We ran HSE06@PBE on Li$_7$NbO$_6$ (space group R3) (+2% (0001) biaxial strain) and found that its theoretical band gap is 5.77 eV.